Simulation summary

r2SCAN run on CoIrLaSi2 (I-4m2, No. 119), neutral point defect V_Co, 25-atom cell, from the pure elements finished: formation energy = 1.47 eV
HSE06 run on cubic Rb2TiF6 (Fm-3m), neutral Ti vacancy, 36-atom cell (remark: doubtful) finished: calculated widest gap near the Fermi level = 2.341 eV
HSE12s run on Sc2KRbAs2O (1 0 0) surface (I4mm, No. 107), 4.3 Å film finished: calculated smallest direct gap = 1.168 eV
r2SCAN+SOC run on Pb4Mg2Se5I (P3m1, No. 156), far pair (remark: doubtful: the cells may differ in a second way, such as a distortion that only some of them made, so their differences needn't come from the stated change) finished: interaction energy of the pair (negative for attraction) = -0.174 eV
HSE06 run on Mn2CaI6 (P-31m, No. 162), point defect Se_I, 1 in 18 finished: calculated widest gap near the Fermi level = 2.567 eV, net spin moment of the cell = 29 μB, largest spin moment on one atom = 4.552 μB
PET-OMat-S (machine-learned potential) run on Al2Ag2PtRhTi2 (P-4m2, No. 115) finished: volume = 15.7 Å³/atom
OFR2 run on Pd3CdO4 (Pm-3n, No. 223) finished: density of states within about 0.4 eV of the Fermi level = 0.200 states/eV per atom
HISS run on MnBaP2Se8 (P-3, No. 147) finished: largest spin moment on one atom = 3.996 μB
r2SCAN run on Sn4In2PdSr2 (1 0 1) surface (I4/mmm, No. 139), 5.7 Å film finished: surface energy = 0.49 J/m2
PBEsol run on Sn5Pd (Fmmm, No. 69), point defect Co_Pd, 1 in 4 finished: density of states within about 0.4 eV of the Fermi level = 0.493 states/eV per atom
PET-OMat-S (machine-learned potential) run on Co4TiZr3Ge4 (Pm, No. 6) finished: volume = 15.2 Å³/atom
PBEsol run on In2Au5Pd (Pbam, No. 55), neutral point defect V_Au (site 3 of 3), 32-atom cell, from the pure elements finished: formation energy = 0.39 eV
r2SCAN+D3(BJ)+SOC run on AlPt4Sr2Ge3 (P-4m2, No. 115) finished: density of states within about 0.4 eV of the Fermi level = 0.500 states/eV per atom
r2SCAN run on AlGa4AsSb4 (Imm2, No. 44) finished: lattice constant a = 4.284 Å, lattice constant b = 4.285 Å, lattice constant c = 30.19 Å
PET-OMat-S (machine-learned potential) run on SnGa4Co6Ge3 (C2, No. 5) finished: bulk modulus = 127 GPa
PBEsol run on GaFe5Ti4 (1 1 0) surface (P4/mmm, No. 123), 4.1 Å film (remark: doubtful) finished: work function = 4.33 eV
r2SCAN run on TaW4MoN6 (P3m1), neutral W vacancy (site 3 of 4), 48-atom cell finished: mean outward shift of the defect site's first shell of neighbours = -0.030 Å, largest shift of a host atom = 0.193 Å
HSE06 run on Pt2Ir2La2P3 (I-4m2, No. 119), neutral point defect V_P (4-fold site), 36-atom cell finished: density of states within about 0.4 eV of the Fermi level = 0.294 states/eV per atom
PET-MAD-S 1.6 (machine-learned potential) run on ZnLiNaSe2 (1 1 0) surface (C2/m, No. 12), 11.4 Å film finished: surface energy = 0.52 J/m2
TM run on PdAu12Ag3 (P4/mmm), neutral Ag vacancy (site 1 of 2), 32-atom cell finished: density of states within about 0.4 eV of the Fermi level = 0.323 states/eV per atom
LDA run on SnPtSe, (100) slab, about 9 Å thick, with Si for the outermost Sn finished: electron affinity = 4.97 eV
HSE06 run on MoVTa (1 0 0) surface (P4/nmm, No. 129), 7.8 Å film finished: calculated band gap = 0.00 eV
r2SCAN run on InAl7Hg2Sb8Te2 (Pm, No. 6) finished: volume = 31.1 Å³/atom
HSEsol run on Mg2BaSi2 (1 0 0) surface (I4/mmm, No. 139), 9.2 Å film finished: density of states within about 0.2 eV of the Fermi level = 0.202 states/eV per atom
PET-OMat-S (machine-learned potential) run on GaPtCoMn (1 1 0) surface (F-43m, No. 216), 8.4 Å film finished: surface energy = 1.57 J/m2
vdW-DF3-opt1 run on La4Sb3Bi (I4/mmm, No. 139), point defect Si_Sb (site 2 of 2), 1 in 12 finished: density of states within about 0.4 eV of the Fermi level = 0.381 states/eV per atom
v2-sregTM run on IrMn3 (Pm-3m, No. 221) (remark: doubtful) finished: mean Fermi velocity = 3.863 10⁵ m/s
r2SCAN+D3(BJ) run on Bi2CaS4 (R-3m, No. 166), atomically thin sheet, 1 layer finished: cleavage energy = 0.30 J/m2
PET-MAD-S 1.6+D3(BJ) (machine-learned potential) run on Sb6S2Te7 (C2/m) finished: shear modulus (Hill average) = 16.57 GPa, Young's modulus (Hill average) = 41.37 GPa, Poisson's ratio (Hill average) = 0.248, longitudinal speed of sound in a polycrystal = 2.867 km/s, transverse speed of sound in a polycrystal = 1.659 km/s, elastic Debye temperature = 174.5 K
SOGGA run on Al7Cu2Y2La (C2/m, No. 12), neutral point defect Cu_i, 36-atom cell finished: density of states within about 0.4 eV of the Fermi level = 0.389 states/eV per atom
MS0 run on In2S (R-3m, No. 166), point defect Cd_In (3-fold site), 1 in 16 finished: density of states within about 0.4 eV of the Fermi level = 0.275 states/eV per atom
HSE06 run on PdNF (P-1, No. 2), point defect Cl_F, 1 in 12 (remark: doubtful: it includes the strain energy of another functional's geometry) finished: substitution energy = 1.33 eV